First-principles data

Ga₂Ir₂NiMnTi₂ (P4̄m2, #115)
functional: r2SCAN
Ir 5d orbital occupancy per atom: 8.0
occupied Ir 5d band centre relative to EF: -3.54 eV
Ga 4s orbital occupancy per atom: 1.2
occupied Ga 4s band centre relative to EF: -7.91 eV
Ga 4p orbital occupancy per atom: 2.7
occupied Ga 4p band centre relative to EF: -4.01 eV

SnPt₂La₂ (P4/mbm, #127)
functional: r2SCAN
La 5d orbital occupancy per atom: 2.1
occupied La 5d band centre relative to EF: -2.91 eV
La 4f orbital occupancy per atom: 0.2
occupied La 4f band centre relative to EF: -2.21 eV
Pt 5d orbital occupancy per atom: 9.0
occupied Pt 5d band centre relative to EF: -3.28 eV